Simulation summary

Formula, Symmetry, System, Functional, Result
Sn3Se4 (tin selenide), Pbam, -, r²SCAN, B0 21 GPa
Rb3Au3Sb2 (rubidium gold antimonide), R-3m, -, r²SCAN, ΔEf -0.55 eV per atom
RuNbO4 (ruthenium niobium oxide), Cmmm, (130) slab, r²SCAN, surface energy γ 1.14 J/m²
Ca2Ni3O8 (calcium nickel oxide), C2/m, -, r²SCAN, density ρ 4.44 g/cm3; energy relative to competing phases -2 meV/atom; cohesion energy 4.84 eV per atom